Calculated properties

With ωB97X-D3(BJ), we obtain for gaseous GeMe(OMe)3 (name: trimethoxy(methyl)germane) a largest O–Ge–O bond angle of 112 degrees.
With ωB97X-D3(BJ), we obtain for gaseous GeF(OH)3⁻ (doublet, anion of: fluorotrihydroxygermane) a largest O–Ge–O bond angle of 111 degrees.